First-principles data

cubic antiperovskite Ca3AsN was studied in r2SCAN, where its reflectance at 58.4 nm by TDDFT equals 0.50 %, its reflectance at 30.4 nm by TDDFT equals 1.92 %, its depth of absorption at 58.4 nm by TDDFT equals 36.1 nm and its depth of absorption at 30.4 nm by TDDFT equals 14.1 nm.